Simulation summary

Within MS2, GaAgMgCaSe<sub>4</sub> (I-4) (remark: doubtful: it includes the strain energy of another functional's geometry) is found to have an energy of mixing from Mg2AgGaSe4 and Ca2AgGaSe4 in the I-42m structure of -1.593 meV/atom.